MACE-MPA-0 (machine-learned potential) run on t-Te, neutral monovacancy (VTe), 27-atom cell, from the pure elements (remark: doubtful: it relaxed to a cell whose proportions differ from the given one's by over 8%) finished: formation enthalpy = 0.24 eV [experiment: Te (P3121): vacancy formation energy 0.8 eV (single crystal, approximate, from quenched-in acceptor concentration attributed to vacancies, quenching)]
LDA run on tetragonal Ga3In2N5 (I-4m2), neutral interstitial copper atom (Cu(i)), 50-atom cell, from the pure elements (remark: doubtful: it includes the strain energy of another functional's geometry) finished: formation enthalpy = 3.29 eV